First-principles data

Calculations on Cs2V5O13 [I4mm, No. 107] with r2SCAN+U yield a ΔH_f of -2.4 eV per atom.